DFT results

Within AM05, CaPb2SnTe2S2 (P2/m) (remark: doubtful: it includes the strain energy of another functional's geometry) is found to have a formation energy referenced to the P2/m phases of CaPb2SnTe4 and CaPb2SnS4 of 78.65 meV per atom. CaPb2SnTeS3 (Pm) was studied in AM05 (remark: doubtful: it includes the strain energy of another functional's geometry), where its formation energy referenced to the P2/m phases of CaPb2SnTe4 and CaPb2SnS4 equals 23.07 meV per atom. Within AM05, CaPb2SnTe3S (Pm, no. 6) (remark: doubtful: it includes the strain energy of another functional's geometry) is found to have a formation energy referenced to the P2/m phases of CaPb2SnTe4 and CaPb2SnS4 of 35.33 meV per atom.